Simulation summary

[DFT-r2SCAN] trigonal lutetium nickel phosphide (LuNi2P2) in P-3m1, no. 164: ρ(300 K) = 25.5 uOhm cm
[r²SCAN+rVV10] monoclinic indium aluminum oxide (InAl3O6) in Cm, no. 8: harmonic average of the effective mass of holes over crystal directions = 2.877 m0
[PET-OMat-S (machine-learned potential)] tetragonal In6As5Sb in P-4m2, no. 115: cell volume per atom = 30.8 Å3/atom
[r²SCAN+rVV10] monoclinic LiAgAl2Te2Se2 in C2, no. 5: formation energy referenced to the I-42m phases of LiAgAl2Se4 and LiAgAl2Te4 = 6.570 meV atom⁻¹
[DFT-r2SCAN] rhombohedral intermetallic LaNiCuGa in R3m, no. 160, -3% strain applied along the [1-100] axis: min. optical phonon freq. at Γ (imag. as negative) = 79.31 1/cm
[PBE0] monoclinic indium aluminum gallium sulfide (In2AlGaS4) in C2, no. 5 (remark: doubtful: it includes the strain energy of another functional's geometry): formation energy referenced to the C2 phases of InAlS2 and InGaS2 = 0.363 meV atom⁻¹
[HSE06+D3(BJ)] rhombohedral carbon dioxide (CO2) in R-3c, no. 167, at 2 GPa: min. optical phonon freq. at Γ (imag. as negative) = 36.67 1/cm
[DFT-HSE06] 2H-AuAlO2: calculated energy band gap = 1.78 eV